Simulation summary

At the r²SCAN+rVV10 level, HF-modified GaN(0001) (7.6 HF adsorbed per nm², top Ga initially 75% NH2-capped and 25% NH3-capped) (surface area of 1.05 nm² per cell) (remark: the polar slab has an unscreened field) shows a change in vacuum level on surface modification, aligned to the potential in the slab interior of 0.60 eV.